Boltzmann equation in PET-OMat, on a structure that the potential relaxed and DFT didn't gives LaWN3 (space group R3c) (temperature: 300) a wave-like tunneling fraction of κL at 300 K from the Boltzmann transport equation with a machine learning potential of 11.00 %, a four-phonon scattering fraction for heat-carrying phonons at 300 K (BTE, MLIP) of 11.0 %, a MFP below which phonons contribute 50% of κ_lat at 300 K (ML potential, BTE) of 5.0 nm, a lattice contribution to the a-axis thermal conductivity at 300 K (MLFF + BTE) of 4.76 W m⁻¹ K⁻¹, a bb component of the lattice thermal conductivity tensor at 300 K (BTE with MLIP force constants) of 4.76 W m⁻¹ K⁻¹ and a κL along c at 300 K (MLIP-BTE) of 4.86 W m⁻¹ K⁻¹.
Boltzmann equation in PET-MAD, on a structure that the potential relaxed and DFT didn't predicts that CaB2C2 (space group No. 140) (temperature: 300) has a wave-like tunneling fraction of κL at 300 K from the Boltzmann transport equation with a machine learning potential of 1.75 %, a four-phonon scattering fraction for heat-carrying phonons at 300 K (BTE, MLIP) of 7.7 %, a MFP below which phonons contribute 50% of κ_lat at 300 K (ML potential, BTE) of 21.9 nm, a lattice contribution to the a-axis thermal conductivity at 300 K (MLFF + BTE) of 37.24 W m⁻¹ K⁻¹, a bb component of the lattice thermal conductivity tensor at 300 K (BTE with MLIP force constants) of 37.24 W m⁻¹ K⁻¹ and a κL along c at 300 K (MLIP-BTE) of 14.77 W m⁻¹ K⁻¹.